Calculated properties

According to r2SCAN, Sn3AlIn2Li3 (P3m1, No. 156) has an energy of formation of -0.27 eV per atom. According to PBE, InAu4Gd (F-43m, No. 216) has an energy of formation of -0.46 eV per atom. According to r2SCANh, TiMgO2 (P63/mmc, No. 194) has an energy of formation of -2.86 eV per atom. At the r2SCAN level, PtNiV (Imm2, No. 44) shows an energy of formation of -0.45 eV per atom. According to r2SCAN, BePt2Zr3 (Fd-3m, No. 227) has an energy of formation of -0.77 eV per atom. At the r2SCAN+U level, Li2MnSnO4 (P2/c) shows an energy of formation of -2.07 eV per atom. According to r2SCAN, NbTa2B6 (P6/mmm, No. 191) has an energy of formation of -0.71 eV per atom. At the r2SCAN level, PbCuY (P63mc, No. 186) shows an energy of formation of -0.51 eV per atom.